crystal  symmetry  functional  atomic volume [Å3/atom]
Ni₂AgSi  P4/mmm  SevenNet-l3i5 (machine-learned potential)  13
Ta₃Nb₃PdPt  R3  MACE-MPA-0 (machine-learned potential)  17